First-principles data

We ran LDA on ZrGeSi2O8 (P2/m) (+1% biaxial strain in the (100) plane) and found that its electron effective mass is 0.64 m_0. When CdZn5O6 (Cm) (+1.6% biaxial strain in the (100) plane) is calculated with PBE, the electron effective mass is 0.09 m_0. We ran LDA on PbGeCSe (R3m) (at 2 GPa) (remark: doubtful) and found that its electron effective mass is 0.14 m_0. When germanium difluoride (P2_12_12_1) (+4.5% uniaxial strain along [001], other dimensions held) is calculated with PBE, the electron effective mass is 1.15 m_0.